First-principles data

Ir3Ni4 [I4/mmm], Pt_Ir (next to 8 Ir and 4 Ni), 1 in 15 / r2SCAN+rVV10 / substitution energy 0.07 eV
Ga2MnS3Te [P1], Ga_Te^{0}, 35-atom cell / r2SCAN / calculated widest gap near the Fermi level 1.002 eV / calculated gap between filled and empty levels 1.002 eV
AgSc2Zn [P4/mmm], Ti_Sc, 1 in 16 / HSEsol / density of states within about 0.4 eV of the Fermi level 0.516 states/eV per atom / spin polarisation near the Fermi level 1.72 % / net spin moment of the cell 2.419 μB / largest spin moment on one atom 1.515 μB
Tl2Hg3Se4 [C2/c], Mg substituting for Tl, 1 in 8 / LDA (remark: doubtful: it includes the strain energy of another functional's geometry) / substitution energy -0.37 eV
SrRuAgP [P4/nmm], (100) surface, 7.9 Å film / HSE06 / density of states within about 0.2 eV of the Fermi level 0.333 states/eV per atom
BSe [R3m], two-dimensional crystal, 2 layers / rVV10 / ionization energy 5.54 eV
Ca3Cu4Si2 [C2/m], (010) facet, 8.0 Å film / PBEsol / surface energy 1.18 J/m²
ordered Al0.5Ga0.5N [P3m1], V_Al^{0} (site 1 of 2), 32-atom cell, from the pure elements / rSCAN (remark: doubtful: it includes the strain energy of another functional's geometry) / formation energy 9.07 eV
Ba3O7Sn2 [I4/mmm], Bi_Sn, 1 in 4 / MS1 (remark: doubtful) / calculated widest gap near the Fermi level 0.955 eV
BaIr4La8 [C2/m], (110) facet, 12.3 Å film / vdW-DF2 (remark: doubtful: it includes the strain energy of another functional's geometry) / surface energy 0.95 J/m²
Hf2O8TiW [Cmm2], (010) facet, 10.1 Å film / HISS (remark: doubtful: the run may have ended in a false, metastable or unconverged electronic or spin state) / density of states within about 0.2 eV of the Fermi level 0.125 states/eV per atom / spin polarisation near the Fermi level 100 % / largest spin moment on one atom 0.749 μB
BaNbO3 [P6_3/mmc], Sb_Nb, 1 in 8 / r2SCAN / lattice constant a 5.969 Å / lattice constant c 9.947 Å / mean distance from the doped site to its 6 nearest neighbours 2.450 Å / change in volume per atom 5.428 %
AlS2Sn [R-3m] / r2SCAN / formation energy -0.86 eV per atom
CoGeMg [P4/nmm], Ir_Co, 1 in 8 / r2SCAN / substitution energy -0.69 eV
Fe2Yb [P6_3/mmc], Co_Fe (site 1 of 2), 12.5% Co / PBEsol (remark: doubtful) / density of states within about 0.4 eV of the Fermi level 3.501 states/eV per atom / net spin moment of the cell 12.43 μB
Cu2H2NaO10Se2 [C2/m] / HSE06 / calculated gap between filled and empty levels 0.036 eV / largest spin moment on one atom 0.491 μB
FeLaRuSi2 [I-4m2] / r2SCAN / lattice constant a 4.139 Å / lattice constant c 9.974 Å
BeS2Te2Zn3 [Cmm2] / HSE06 / formation energy -0.70 eV per atom
Ba8PPd3 [R-3m], As_P, 1 in 4 / PET-OMAD-S (machine-learned potential) / substitution energy -0.08 eV
VCrMnSi [F-43m], (110) surface, 6.0 Å film / r2SCAN (remark: doubtful) / surface energy 2.29 J/m²
TiAu3Zn2 [P4/mmm], (110) surface, 4.3 Å film / PBEsol / surface energy 1.22 J/m²
PdSi3Sr [I4mm], Sn_Si (5-fold site), 1 in 27 / r2SCAN-L (remark: doubtful: it includes the strain energy of another functional's geometry) / substitution energy 0.17 eV
Nb3W6TaMo2 [Immm] / PBEsol / formation energy -0.08 eV per atom
NbPtB [Cmcm], P substituting for B, 1 in 10 / r2SCAN / density of states within about 0.4 eV of the Fermi level 0.389 states/eV per atom